DFT results

ordered Cd<sub>0.4</sub>Hg<sub>0.4</sub>Zn<sub>0.2</sub>S(010) in Cm, #8, 8.1 Å thick film by HSE12s -> calculated band gap 2.31 eV
Co<sub>6</sub>MgAsP<sub>3</sub> in P-6m2, #187 by rev-vdW-DF2 -> density of states within about 0.4 eV of the Fermi level 0.630 states/eV per atom
HfNbTi3C5 in I4mm, (110) surface, 4.4 Å film by r2SCAN -> density of states within about 0.2 eV of the Fermi level 0.254 states/eV per atom
SnV<sub>3</sub>Ta<sub>2</sub> in P6<sub>3</sub>/mmc, #194 by BEEF-vdW -> density of states within about 0.4 eV of the Fermi level 1.139 states/eV per atom
Sn<sub>5</sub>SiGe<sub>6</sub> in P1, #1, bismuth on the tin site (Bi<sub>Sn</sub>) (next to 3 Ge and 1 Sn), substituted fraction x = 1/10 by HSE12s -> density of states within about 0.4 eV of the Fermi level 0.147 states/eV per atom
La5Ru2Ga in Fmmm, Pb substituting for Ga, 1 in 4 by mBEEF -> density of states within about 0.4 eV of the Fermi level 0.852 states/eV per atom
Bi<sub>2</sub>CaO<sub>4</sub>(001) in C2/m, #12, 18.3 Å thick film by WC -> electron affinity 3.53 eV
GaAsS3Se in P1, neutral He interstitial, 36-atom cell, from the pure elements by AM05 (remark: doubtful: it includes the strain energy of another functional's geometry) -> defect formation energy 0.60 eV
Ca<sub>2</sub>AsI(11-20) in R-3m, #166, 6.5 Å thick film by r2SCAN -> ionization energy 3.72 eV
Zn<sub>7</sub>Pt<sub>4</sub>Ba<sub>3</sub> in P-1, #2, neutral zinc on the platinum site (Zn<sub>Pt</sub>) (7-fold site), cell size N<sub>atoms</sub> = 28 by r2SCAN+D3(BJ) -> density of states within about 0.4 eV of the Fermi level 0.415 states/eV per atom
Bi<sub>3</sub>Se<sub>3</sub>O in P6<sub>3</sub>/m, #176, fluorine on the oxygen site (F<sub>O</sub>), substituted fraction x = 1/4 by HISS (remark: doubtful) -> density of states within about 0.4 eV of the Fermi level 0.296 states/eV per atom
PtSn4 in P4/nbm, (101) surface, 8.5 Å film by PBEsol -> surface energy 0.65 J/m2